Calculated properties

Calculations on tetragonal (P42/nmc) ZrO₂:Ca with Ca at a cation-site fraction of 6.25% and compensating V_O at an O-site fraction of 3.12% (+2% biaxial strain relative to the polar phase's (001) plane, lowest-energy orientation for this phase, one Zr₃₀Ca₂O₆₂ SQS cell) with r²SCAN+rVV10 (remark: the tetragonal cell is distorted, and is tetragonal only on average) yield a crystallographic density of 5.635 g/cm³ and an effective polar phonon frequency of 243 cm-1. With r²SCAN+rVV10, we obtain for tetragonal P42/nmc HfO₂ with Y and V substituting 9.38% and 9.38% of the cations, respectively (stress-free, Hf₂₆Y₃V₃O₆₄ SQS supercell, one configuration) (remark: the tetragonal cell is distorted, and is tetragonal only on average) a crystallographic density of 9.457 g/cm³. Calculations on monoclinic (P21/c) ZrO2 with Ge on 6.25% of the cation sites and Ti on 6.25% of the cation sites (stress-free, one quasi-random Zr28Ge2Ti2O64 cell) with r²SCAN+rVV10 yield a crystallographic density of 5.731 g/cm³ and an effective polar phonon frequency of 331 cm-1. With r²SCAN+rVV10, we obtain for tetragonal P42/nmc Hf₀.₅Zr₀.₅O₂ with Sr and W substituting 6.25% and 6.25% of the cations, respectively (stress-free, Hf₁₄Zr₁₄Sr₂W₂O₆₄ SQS supercell, one configuration) (remark: the tetragonal cell is distorted, and is tetragonal only on average) a crystallographic density of 8.110 g/cm³ and an effective polar phonon frequency of 216 cm-1. Calculations on wurtzite ZnO with 25% Ca on the cation sublattice ((0001) thin film under -2% biaxial strain, one quasirandom Zn₃₆Ca₁₂O₄₈ supercell) with r²SCAN+rVV10 yield a crystallographic density of 4.929 g/cm³, an effective polar phonon frequency normal to the c axis of 399 cm-1 and an effective polar phonon frequency along the c axis of 365 cm-1. Calculations on solid Dy(C12H26N5)(C5H5)2 (C12H26N5 has SMILES CC(C)N=C(N=C(N(C)C)N(C)C)[N-]C(C)C) (molecular crystal, space group P-1, 2 formula units per primitive cell) with rev-vdW-DF2 yield a dens. of 1.567 g/cm³. With r²SCAN+rVV10, we obtain for polar orthorhombic (Pca21) Hf0.5Zr0.5O2 with N on 3.12% of the anion sites and compensating vacancies on 1.56% of the O sites ((111) film at -2% biaxial strain, one quasi-random Hf16Zr16O61N2 cell) a crystallographic density of 8.385 g/cm³ and an effective polar phonon frequency of 322 cm-1. Calculations on randomly placed Ni atoms on Ru sites in RuAl [Pm-3m] (11.8 per 100 lattice sites, or 24% of the Ru sites) with PBEsol yield a volumetric mass density of 7.60 g/cm³ and a volumetric strain with respect to the ideal crystal with an equal number of sites (error bar of at least 0.5 percentage points) of -2.2 %. With rev-vdW-DF2, we obtain for solid Ta(C2H6NO)(NMe2)4 (C2H6NO has SMILES CN(C)[O-]) (molecular crystal, space group Pca21, 8 formula units per primitive cell) a dens. of 1.703 g/cm³, a smallest lattice constant of 11.901 Å, a second-largest lattice constant of 16.112 Å and a longest lattice parameter of 16.978 Å. With PBEsol, we obtain for a random distribution of interstitial oxygen in TiSi [#62] (concentration of 12.0 per 100 host sites) (remark: a cell changed shape, which a film might not allow) a volumetric mass density of 4.22 g/cm³ and a volumetric strain with respect to the ideal crystal with an equal number of sites (error bar of at least 0.5 percentage points) of 8.1 %. With r²SCAN+rVV10, we obtain for tetragonal (P42/nmc) Hf0.25Zr0.75O2 with Mg on 6.25% of the cation sites and compensating vacancies on 3.12% of the O sites (stress-free, one quasi-random Zr23Hf7Mg2O62 cell) a crystallographic density of 6.857 g/cm³ and an effective polar phonon frequency of 225 cm-1. Calculations on randomly distributed Ni vacancies in Ni₃Al [#221] (4% of Ni sites or 2.9 defects per 100 total sites, initial magnetic moments parallel) with PBEsol yield a volumetric mass density of 7.56 g/cm³ and a volumetric strain with respect to the ideal crystal with an equal number of sites (error bar of at least 0.5 percentage points) of -0.7 %. With r²SCAN+rVV10, we obtain for strontium and tantalum co-doped HfO₂, monoclinic P21/c polymorph, 6.25% and 12.5% of cation sites respectively (stress-free, Hf₂₆Ta₄Sr₂O₆₄ SQS supercell, one configuration) a crystallographic density of 9.861 g/cm³ and an effective polar phonon frequency of 332 cm-1. Calculations on Pca2₁ HfO₂ with 3.12% Be on cation sites, compensated by vacancies on 1.56% of O sites ((111) thin film under -2% biaxial strain, one quasirandom Hf₃₁BeO₆₃ supercell) with r²SCAN+rVV10 yield a crystallographic density of 10.526 g/cm³ and an effective polar phonon frequency of 326 cm-1. With r²SCAN+rVV10, we obtain for Hf₀.₂₅Zr₀.₇₅O₂ (Pca2₁) doped with Si at 6.25% of the cation sublattice (stress-free, Zr₂₃Hf₇Si₂O₆₄ SQS supercell, one configuration) (remark: a more distorted form of the stress-free polar phase is lower) a crystallographic density of 6.850 g/cm³ and an effective polar phonon frequency of 284 cm-1. Calculations on polar orthorhombic (Pca21) ZrO2 with Ba on 3.12% of the cation sites and Mo on 3.12% of the cation sites (stress-free, one quasi-random Zr30BaMoO64 cell) with r²SCAN+rVV10 yield a crystallographic density of 6.021 g/cm³ and an effective polar phonon frequency of 283 cm-1. Calculations on solid Gd(C13H28N3)3 (C13H28N3 has SMILES CC(C)N=C([N-]C(C)C)N(C(C)C)C(C)C) (molecular crystal, space group P21/c, 4 formula units per primitive cell, hypothetical packing copied from the Ce analogue) with rev-vdW-DF2 yield a dens. of 1.235 g/cm³ and a lattice repeat distance along the unique axis of 19.622 Å. Calculations on solid Ba(C17H29)2(thf) (C17H29 has SMILES CC(C)(C)c1cc(C(C)(C)C)[c-](C(C)(C)C)c1) (crystalline molecular solid, P21/c symmetry, primitive-cell Z = 4) with rev-vdW-DF2 yield a dens. of 1.225 g/cm³ and a lattice repeat distance along the unique axis of 23.223 Å. Calculations on solid Al2(C11H23NO3)2(Me)2 (C11H23NO3 has SMILES COCCN(CC(C)(C)[O-])CC(C)(C)[O-]) (crystalline molecular solid, P1̄ symmetry, primitive-cell Z = 1) with rev-vdW-DF2 yield a dens. of 1.262 g/cm³ and a lowest optical phonon frequency at Γ of 59 cm-1. With rev-vdW-DF2, we obtain for solid Ti(C11H21Si2)2(NH2) (C11H21Si2 has SMILES C[Si](C)(C)c1cc[c-]([Si](C)(C)C)c1) (crystalline molecular solid, P21/c symmetry, primitive-cell Z = 4) a dens. of 1.166 g/cm³ and a lattice repeat distance along the unique axis of 16.405 Å. Calculations on polar orthorhombic (Pca21) HfO2 with N on 1.56% of the anion sites and H on 1.56% of the anion sites (stress-free, Hf32O62NH cell) with r²SCAN+rVV10 yield a crystallographic density of 10.528 g/cm³ and an effective polar phonon frequency of 317 cm-1. Calculations on randomly distributed substitutional Si on Al sites in IrAl [#221] (concentration 24% on the aluminum sublattice, 11.8 per 100 sites overall) with PBEsol (remark: a cell changed shape, which a film might not allow) yield a volumetric mass density of 13.6 g/cm³ and a volumetric strain with respect to the ideal crystal with an equal number of sites (error bar of at least 0.5 percentage points) of 0.0 %. With PBEsol, we obtain for randomly placed Zn atoms on Ta sites in Ta [Im-3m] (12.0 per 100 lattice sites) a volumetric mass density of 16.2 g/cm³ and a volumetric strain with respect to the ideal crystal with an equal number of sites (error bar of at least 0.5 percentage points) of -2.3 %. Calculations on (Gd,Ge):Hf₀.₅Zr₀.₅O₂, tetragonal P42/nmc, 6.25% Gd plus 3.12% Ge cation-site substitution with compensating vacancies on 1.56% of O sites (stress-free, Zr₁₅Hf₁₄Gd₂GeO₆₃ SQS supercell, one configuration) with r²SCAN+rVV10 yield a crystallographic density of 8.164 g/cm³ and an effective polar phonon frequency of 234 cm-1. With PBEsol, we obtain for antisite mixing between the sublattices of PtAl₂ [#225] (long-range order parameter S = 0.74, with 1 fully ordered and 0 fully disordered) a volumetric mass density of 7.94 g/cm³ and a volumetric strain with respect to the ideal crystal with an equal number of sites (error bar of at least 0.5 percentage points) of 1.7 %. With r²SCAN, we obtain for a-In-Si-O with an In:Si atomic ratio of 5:1 (remark: a learned potential made the glass; this method missed its lab check) a density of 6.14 g/cm³. With rev-vdW-DF2, we obtain for solid Ti(C9H27Si4)(NMe2)3 (C9H27Si4 has SMILES C[Si](C)(C)[Si-]([Si](C)(C)C)[Si](C)(C)C) (R3c molecular solid, 2 f.u. in each primitive cell, hypothetical packing borrowed from the analogous hafnium compound) a dens. of 1.104 g/cm³, a lattice constant a of 15.234 Å, a lattice constant c of 19.200 Å and a lowest optical phonon frequency at Γ of 18 cm-1. With PBEsol, we obtain for randomly distributed substitutional Cu on Al sites in Al [#225] (concentration of 25.0 per 100 host sites) a volumetric mass density of 4.07 g/cm³ and a volumetric strain with respect to the ideal crystal with an equal number of sites (error bar of at least 0.5 percentage points) of -9.1 %. Calculations on solid Ce2(dme)3(hfac)6 (disordered molecular crystal modeled as ordered, space group P21/c, 2 formula units in the primitive cell) with rev-vdW-DF2 yield a dens. of 1.948 g/cm³ and a lattice repeat distance along the unique axis of 13.930 Å. With r²SCAN+rVV10, we obtain for P42/nmc-phase HfO₂ whose cation sites are 3.12% Y and whose anion sites are 1.56% H (stress-free, Hf₃₁YO₆₃H SQS supercell, one configuration) a crystallographic density of 10.406 g/cm³ and an effective polar phonon frequency of 137 cm-1. Calculations on polar orthorhombic (Pca21) HfO2 with Sc on 3.12% of the cation sites and V on 3.12% of the cation sites (stress-free, one quasi-random Hf30ScVO64 cell) with r²SCAN+rVV10 yield a crystallographic density of 10.161 g/cm³ and an effective polar phonon frequency of 294 cm-1. Calculations on monoclinic (P21/c) HfO2 with Sr on 6.25% of the cation sites and Nb on 12.5% of the cation sites (stress-free, one quasi-random Hf26Nb4Sr2O64 cell) with r²SCAN+rVV10 yield a crystallographic density of 9.332 g/cm³ and an effective polar phonon frequency of 331 cm-1.